Calculated properties

formula; symmetry; system; theory; remark; result
Y₄GeS₃; I4/mmm, #139; (100)-oriented surface; RPBE; -; DFT (RPBE) adsorption energy for N* 0.21 eV
Al₄NiGd; Cmcm, #63; -; r2SCAN meta-GGA; -; bulk modulus B 97 GPa
TiPdTe₂; P2₁/c, #14; -; r²SCAN+rVV10; -; volume per atom 24.9 Å^3/atom
Be₈TcMg₇Si₁₆P₃₂; P1, #1; -; r2SCAN meta-GGA; -; "D_calc 2.48 g/cm^3; formation energy with respect to competing phases 87 meV/atom; E_coh per atom 4.02 eV/atom"
AlZr₂C MAX phase; P6₃/mmc, #194; -; RPBE; −2.58 eV on another face; DFT (RPBE) adsorption energy for O* -3.11 eV
Hf₅Ge₄; Pnma, #62; Beᵢ center; r2SCAN meta-GGA; -; "interstitial beryllium binding energy -1.63 eV; excess volume of the cell with one added Be atom over the pristine cell 14.2 Å^3; ΔM_tot of the cell on adding one Be atom 0.00 μB"
V₃Ca₇N₉; P2₁/m, #11; -; r2SCAN meta-GGA; -; net magnetic moment μ 0.00 μ_B/atom
ordered MgTe₀.₅Se₀.₅; R3m, #160; Bi_{Te} center; the study of a defect (r²SCAN+rVV10, against HSE06's band edges); -; defect formation energy E_f (EF at midgap, most favorable chemical potentials) 1.33 eV